Calculated properties

r2SCAN+rVV10 predicts that Sn 4-atom cluster supported on TiN(111) with a complete NH layer occupying the next layer of N sites (most stable structure located, not reacted with the substrate) (remark: this method missed its lab check; a lower flat form between the capping groups may have been missed; an idealized termination) has an E$_b$/n relative to isolated adatoms (positive = attractive) of 0.12 eV, an energy to remove one atom from the cluster as an isolated adatom of 1.15 eV, an energy released per atom on forming the adsorbed cluster from free gas-phase atoms (positive if exothermic) of 2.59 eV and an energy required to break up into separate 2- and 2-atom clusters on the surface of 1.59 eV.

r2SCAN+rVV10 gives a 2-atom Mo cluster on Si(100)-(2×1), with one H on each dimer atom (lowest form found, including any reaction with the surface) (remark: this method missed its lab check; an atom lies within the surface; it reacts with the surface, and a lower structure may well be missing) an E$_b$/n relative to isolated adatoms (positive = attractive) of 0.47 eV.

HSE06+D3(BJ)//r2SCAN+rVV10 predicts that gold cluster containing 4 atoms on alpha-cristobalite SiO$_2$(101), single silanol density 4.9 per nm² (most stable structure located, not reacted with the substrate) (remark: the same calculation in r2SCAN+rVV10 missed its lab check; may include a change of the surface itself) has an E$_b$/n relative to isolated adatoms (positive = attractive) of 1.55 eV, an energy released per atom on forming the adsorbed cluster from free gas-phase atoms (positive if exothermic) of 1.89 eV and an energy required to break up into separate 2- and 2-atom clusters on the surface of 0.86 eV.